Calculated properties

With PBEsol on HSE06 geometries, we obtain for Ca on Al's site next to Ga on Al's site in wurtzite AlN (space group P63mc) (charge 0, spin 1/2, about C1 symmetry) a spin population summed over all Al atoms of 0.01 electrons, a spin population summed over all Ca atoms of 0.05 electrons, a spin population summed over all Ga atoms of 0.00 electrons and a spin population summed over all N atoms of 0.94 electrons.
With DD-PBE0 on HSE06 geometries, we obtain for the Al_B–B_N complex in h-BN (space group No. 194) (experimental lattice parameters, q = +3, S = 1/2, approximately Cs symmetry) a spin population summed over all Al atoms of 0.11 electrons, a spin population summed over all B atoms of 0.68 electrons and a spin population summed over all N atoms of 0.21 electrons.
With r2SCAN on HSE06 geometries, we obtain for the Y_Al–Y_Al complex in sapphire (Al2O3) (defect charge +1, electron spin 1/2, point symmetry ~C1) a spin population summed over all Al atoms of -0.01 electrons, a spin population summed over all O atoms of 1.01 electrons and a spin population summed over all Y atoms of 0.01 electrons.
Calculations on the Al_Hf–W_Hf complex in monoclinic HfO2 (-1 charge state, S = 1, near-C1 symmetry) with DD-PBE0 on HSE06 geometries yield a spin population summed over all Al atoms of 0.01 electrons, a spin population summed over all Hf atoms of 0.06 electrons, a spin population summed over all O atoms of 0.43 electrons and a spin population summed over all W atoms of 1.51 electrons.
With HSE06, we obtain for the Al_Ti–V_O complex in tetragonal SrTiO3 (charge: +2 e, spin: 1/2, site: O (coordination 4 Sr + 2 Ti, d_avg = 2.49 Å), approx. symmetry: C1) (remark: some of the distortion may be the host's own) a spin population summed over all Al atoms of -0.01 electrons, a spin population summed over all O atoms of 1.04 electrons, a spin population summed over all Sr atoms of -0.01 electrons and a spin population summed over all Ti atoms of -0.02 electrons.